Calculated properties

formula & space group & method & remark & E$_f$ [eV per atom] & experimental value \\
\hline
AlB2-type B$_2$Y & - & DFT-r2SCAN & - & -0.64 & - \\
triclinic Cr$_2$GeS$_2$Se$_4$V & P1 & DFT-r2SCAN & doubtful: it includes the strain energy of another functional's geometry & -0.69 & - \\
Mg3Sc4Hf & P4/mmm & DFT-PBEsol & - & -0.02 & - \\
orthorhombic GeO$_2$ & Pnma & DFT-HSE06 & - & -1.67 & GeO2 (phase not stated): formation enthalpy = -551 kJ/mol (298 K) \\